Task: estimate the r2SCAN+rVV10 result for Cl2 Se2 Sn3 (space group C2/m).
Answer: mean Bader basin volume (Sn) 23.5 Å³, mean Bader basin volume (Se) 33.2 Å³ and mean Bader basin volume (Cl) 30.8 Å³

Q: What does r²SCAN give for LaZn3As3 (space group P63/mmc)?
A: The mean Bader basin volume (La) is 21.9 Å³, the mean Bader basin volume (Zn) is 16.1 Å³ and the mean Bader basin volume (As) is 29.1 Å³.

Task: estimate the r²SCAN result for Al3 Fe4 W1 (space group P4/mmm).
Answer: mean Bader basin volume (W) 15.9 Å³, mean Bader basin volume (Fe) 16.0 Å³ and mean Bader basin volume (Al) 7.4 Å³

Q: What does r²SCAN give for C3 Sn1 Ti4 (space group P63/mmc)?
A: The mean Bader basin volume (Ti) is 8.8 Å³, the mean Bader basin volume (Sn) is 25.4 Å³ and the mean Bader basin volume (C) is 13.1 Å³.

Q: What does r2SCAN+rVV10 give for Cs1 Cu1 Lu1 Te3 (space group P21/m)?
A: The mean Bader basin volume (Cs) is 38.6 Å³, the mean Bader basin volume (Lu) is 15.4 Å³, the mean Bader basin volume (Cu) is 15.2 Å³ and the mean Bader basin volume (Te) is 43.7 Å³.

Task: estimate the r²SCAN result for Co1 Nb1 P2 (space group Pnma).
Answer: mean Bader basin volume (Nb) 12.5 Å³, mean Bader basin volume (Co) 10.3 Å³ and mean Bader basin volume (P) 15.6 Å³

Q: What does r2SCAN+U give for Ca1 Fe5 O15 Sr4 (space group P4/m)?
A: The mean Bader basin volume (Sr) is 15.0 Å³, the mean Bader basin volume (Ca) is 11.8 Å³, the mean Bader basin volume (Fe) is 6.6 Å³ and the mean Bader basin volume (O) is 11.8 Å³.

Q: What does r²SCAN give for Sc1 Sn1 (space group Cmcm)?
A: The mean Bader basin volume (Sc) is 13.1 Å³ and the mean Bader basin volume (Sn) is 34.4 Å³.

Task: estimate the r2SCAN+rVV10 result for As1 Au1 S4 Tl2 (space group P21/m).
Answer: mean Bader basin volume (Tl) 29.1 Å³, mean Bader basin volume (Au) 24.9 Å³, mean Bader basin volume (As) 14.0 Å³ and mean Bader basin volume (S) 26.3 Å³

Q: What does r²SCAN give for Ag5 Y3 Zn6 (space group Immm)?
A: The mean Bader basin volume (Y) is 16.7 Å³, the mean Bader basin volume (Ag) is 23.0 Å³ and the mean Bader basin volume (Zn) is 16.6 Å³.

Task: estimate the r2SCAN+rVV10 result for C12H10N2O (space group Pc).
Answer: mean Bader basin volume (C) 10.1 Å³, mean Bader basin volume (H) 5.8 Å³, mean Bader basin volume (O) 18.3 Å³ and mean Bader basin volume (N) 14.9 Å³

Task: estimate the r²SCAN result for CaAcRhZn (space group Amm2).
Answer: mean Bader basin volume (Ca) 15.8 Å³, mean Bader basin volume (Ac) 29.3 Å³, mean Bader basin volume (Rh) 31.2 Å³ and mean Bader basin volume (Zn) 28.0 Å³

Q: What does r2SCAN+rVV10 give for Ag1 Br2 Cl1 Cs4 (space group P2/m)?
A: The mean Bader basin volume (Cs) is 41.7 Å³, the mean Bader basin volume (Ag) is 52.8 Å³, the mean Bader basin volume (Br) is 48.8 Å³ and the mean Bader basin volume (Cl) is 42.1 Å³.

Task: estimate the r²SCAN result for low-temperature LaIr2Si2.
Answer: mean Bader basin volume (La) 19.8 Å³, mean Bader basin volume (Ir) 21.4 Å³ and mean Bader basin volume (Si) 12.8 Å³

Task: estimate the r²SCAN result for As1 Co1 Ti2 (space group P21/m).
Answer: mean Bader basin volume (Ti) 10.4 Å³, mean Bader basin volume (Co) 17.1 Å³ and mean Bader basin volume (As) 21.2 Å³

Task: estimate the r²SCAN result for Rh3 W2 Zn1 (space group P4/mmm).
Answer: mean Bader basin volume (W) 13.8 Å³, mean Bader basin volume (Rh) 15.5 Å³ and mean Bader basin volume (Zn) 11.0 Å³

Task: estimate the r²SCAN result for Ag1 Cd2 Cs3 F9 (space group P-3m1).
Answer: mean Bader basin volume (Cs) 31.4 Å³, mean Bader basin volume (Ag) 14.9 Å³, mean Bader basin volume (Cd) 13.8 Å³ and mean Bader basin volume (F) 14.5 Å³

Q: What does r2SCAN+rVV10 give for Ga1 Se1 Sn1 (space group R-3m)?
A: The mean Bader basin volume (Ga) is 18.7 Å³, the mean Bader basin volume (Sn) is 30.0 Å³ and the mean Bader basin volume (Se) is 35.7 Å³.

Task: estimate the r²SCAN result for La5 Rh1 Sn2 (space group Pbam).
Answer: mean Bader basin volume (La) 27.2 Å³, mean Bader basin volume (Rh) 34.8 Å³ and mean Bader basin volume (Sn) 43.3 Å³

Q: What does r²SCAN give for Ca2Rh3P3 (space group Pmmn)?
A: The mean Bader basin volume (Ca) is 12.4 Å³, the mean Bader basin volume (Rh) is 18.6 Å³ and the mean Bader basin volume (P) is 17.8 Å³.

Task: estimate the r²SCAN result for γ-MnSe.
Answer: mean Bader basin volume (Mn) 15.3 Å³ and mean Bader basin volume (Se) 34.8 Å³

Q: What does r²SCAN give for Al1 Mg6 S8 (space group Fm-3m)?
A: The mean Bader basin volume (Mg) is 5.6 Å³, the mean Bader basin volume (Al) is 4.7 Å³ and the mean Bader basin volume (S) is 29.6 Å³.

Q: What does r2SCAN+rVV10 give for Cu2AsTe4 (space group P-42m)?
A: The mean Bader basin volume (Cu) is 16.3 Å³, the mean Bader basin volume (As) is 23.4 Å³ and the mean Bader basin volume (Te) is 34.3 Å³.

Task: estimate the r²SCAN result for Al2 Ni1 Ru1 (space group P4/mmm).
Answer: mean Bader basin volume (Ni) 16.2 Å³, mean Bader basin volume (Ru) 23.5 Å³ and mean Bader basin volume (Al) 5.2 Å³

Q: What does r²SCAN give for CuGaF6 (space group R-3)?
A: The mean Bader basin volume (Cu) is 6.9 Å³, the mean Bader basin volume (Ga) is 6.4 Å³ and the mean Bader basin volume (F) is 12.6 Å³.

Task: estimate the r²SCAN result for Al4 Au3 In1 La2 (space group P-4m2).
Answer: mean Bader basin volume (La) 22.9 Å³, mean Bader basin volume (Au) 33.4 Å³, mean Bader basin volume (In) 25.8 Å³ and mean Bader basin volume (Al) 10.4 Å³

Q: What does r²SCAN give for La3Co3Ag (space group P63/m)?
A: The mean Bader basin volume (La) is 26.8 Å³, the mean Bader basin volume (Co) is 16.7 Å³ and the mean Bader basin volume (Ag) is 35.3 Å³.

Task: estimate the r2SCAN+rVV10 result for Be1 Cl3 Fr1 (space group C2/m).
Answer: mean Bader basin volume (Fr) 41.3 Å³, mean Bader basin volume (Be) 1.8 Å³ and mean Bader basin volume (Cl) 33.4 Å³

Task: estimate the r2SCAN+rVV10 result for KP5 (space group Pmc21).
Answer: mean Bader basin volume (K) 21.9 Å³ and mean Bader basin volume (P) 24.3 Å³

Q: What does r²SCAN give for Al20 Cr2 U1 (space group Fd-3m)?
A: The mean Bader basin volume (U) is 22.5 Å³, the mean Bader basin volume (Cr) is 19.2 Å³ and the mean Bader basin volume (Al) is 15.3 Å³.

Task: estimate the r2SCAN+rVV10 result for Gd1 Na1 S1 Te1 (space group R3m).
Answer: mean Bader basin volume (Na) 9.7 Å³, mean Bader basin volume (Gd) 17.7 Å³, mean Bader basin volume (Te) 45.3 Å³ and mean Bader basin volume (S) 35.1 Å³

Task: estimate the r²SCAN result for As1 Ni15 Sb4 (space group P4/mmm).
Answer: mean Bader basin volume (Ni) 11.1 Å³, mean Bader basin volume (Sb) 16.2 Å³ and mean Bader basin volume (As) 14.3 Å³